Simulation summary

We ran DFT (PBEsol) on Ti2TaMoC4 (P2/m) (remark: without LO-TO splitting) and found that its highest phonon wavenumber at q = 0 (without LO–TO splitting) is 732 cm-1. When Bi₂InTlS₄ (R3̄m, no. 166) (1 + 1 superlattice) is calculated with r2SCAN+rVV10+SOC, the volume per atom is 25.5 Å³/atom. We ran AM05 on AuAg₂Na₃F₆ (C2/m, no. 12) and found that its CBM effective mass is 1.00 m₀. When PdCoZr₄ (I422, no. 97) is calculated with PET-OMat-S (machine-learned potential), the volume per atom is 19.4 Å³/atom. We ran PET-MAD-S 1.6 (machine-learned potential) on VW₃C₄ (Amm2, no. 38) and found that its lowest optical phonon frequency at Γ (imaginary shown as negative) is 178.2 cm-1. When Al2BP3 (I-4m2) (+2.25% shear strain between [001] and [110]) is calculated with r2SCAN meta-GGA, the calculated direct band gap is 1.337 eV. When CsNaPdH2 (R3m) is calculated with r2SCAN meta-GGA, the volume per atom is 26.2 Å³/atom. When In5P4Sb (Cm) is calculated with HSE06 hybrid DFT, the calculated direct band gap is 0.736 eV. We ran rVV10 on Sn₃TiSe₈ (P2/m, no. 10) (+1.2% uniaxial strain along [100]) (remark: without LO-TO splitting) and found that its highest phonon wavenumber at q = 0 (without LO–TO splitting) is 239 cm-1. When RbFrSe₄ (C2/m, no. 12) is calculated with AM05+SOC (remark: doubtful: it includes the strain energy of another functional's geometry), the E_form is -0.58 eV per atom. When Zn₃BeS₂Se₂ (Amm2, no. 38) is calculated with r2SCAN+rVV10, the E_form is -0.94 eV per atom. We ran r2SCAN meta-GGA on AgIrCaBaN (Imma, no. 74) and found that its N(E) within ~0.2 eV of EF is 0.404 states/eV per atom. We ran r2SCAN+rVV10 on Ag₅Cu₂ (C2/m, no. 12) (on the lattice of Pt2Ag5) and found that its N(E) within ~0.2 eV of EF is 0.270 states/eV per atom. When L10 PdPt is calculated with DFT (PBEsol), the volume per atom is 14.9 Å³/atom. We ran r2SCAN-L on Sn₂Ge₅Si (P3m1, no. 156) and found that its volume per atom is 25.7 Å³/atom. We ran BEEF-vdW on SnAu₂Mg (P4/mmm, no. 123) and found that its volume per atom is 20.7 Å³/atom. When Au₄RbKCs₂Se₄ (Imm2, no. 44) is calculated with HSE06 hybrid DFT, the calculated bandgap energy is 2.60 eV. When Au₂Ti₃Ta (Amm2, no. 38) is calculated with DFT (PBEsol) (remark: without LO-TO splitting), the highest phonon wavenumber at q = 0 (without LO–TO splitting) is 292 cm-1. We ran PET-OMAD-S (machine-learned potential) on CuRh₂Mg₃ (P4/mmm, no. 123) and found that its volume per atom is 14.7 Å³/atom. When V3Sb (Pm-3n) (on the lattice of V3Ge) is calculated with r2SCAN meta-GGA (remark: without LO-TO splitting), the highest phonon wavenumber at q = 0 (without LO–TO splitting) is 339 cm-1. When PtNi₃N (Pm3̄m, no. 221) is calculated with DFT (PBEsol) (remark: without LO-TO splitting), the highest phonon wavenumber at q = 0 (without LO–TO splitting) is 450 cm-1. We ran mBJ on AlGa₂ScN₄ (P4̄2m, no. 111) and found that its CBM effective mass is 0.32 m₀. When SnCdCu₂S₂Te₂ (Fmm2, no. 42) (at 2 GPa) is calculated with DFT (PBEsol), the N(E) within ~0.2 eV of EF is 0.071 states/eV per atom. We ran AM05 on Al₃Rh₂Ti (P4/mmm, no. 123) (+1.5% biaxial strain in the (001) plane) and found that its volume per atom is 14.2 Å³/atom.